{"formula": "TiW2", "sg": "Fmmm, #69", "xc": "PBE", "average DOS within approximately ±0.2 eV of the Fermi level [states/eV per atom]": 0.976, "average electron speed at the Fermi level [10⁵ m/s]": 4.618}
{"formula": "PtNi2", "sg": "Immm", "case": "(100) surface, 4.0 Å film", "xc": "vdW-DF-C09", "average DOS within approximately ±0.2 eV of the Fermi level [states/eV per atom]": 1.930, "spin polarisation near the Fermi level [%]": -75.02, "highest spin magnetic moment among all atomic sites [μB]": 0.865}
{"formula": "FeSe", "sg": "P4/nmm", "case": "sheet, 2 layers", "xc": "r2SCAN", "remark": "doubtful", "average DOS within approximately ±0.2 eV of the Fermi level [states/eV per atom]": 0.707}
{"formula": "GeNiSi", "sg": "F-43m, #216", "xc": "PBEsol", "average DOS within approximately ±0.2 eV of the Fermi level [states/eV per atom]": 0.342, "average electron speed at the Fermi level [10⁵ m/s]": 7.716}
{"formula": "Co2C", "sg": "Pnnm", "case": "(100) surface, 4.3 Å film", "xc": "LDA", "average DOS within approximately ±0.2 eV of the Fermi level [states/eV per atom]": 1.349, "spin polarisation near the Fermi level [%]": -45.51, "highest spin magnetic moment among all atomic sites [μB]": 0.754}
{"formula": "CaFe2P2(100)", "sg": "I4/mmm, #139", "case": "5.7 Å thick film", "xc": "LDA", "average DOS within approximately ±0.2 eV of the Fermi level [states/eV per atom]": 0.886, "spin polarisation near the Fermi level [%]": -39.88, "highest spin magnetic moment among all atomic sites [μB]": 0.437}
{"formula": "half-Heusler InLiSn(110)", "case": "9.4 Å thick film", "xc": "PBE", "remark": "doubtful", "average DOS within approximately ±0.2 eV of the Fermi level [states/eV per atom]": 0.069}
{"formula": "thorium nitride", "case": "(001) film, ~13 Å thick, outermost Th replaced by Hf", "xc": "r2SCAN", "average DOS within approximately ±0.2 eV of the Fermi level [states/eV per atom]": 0.405}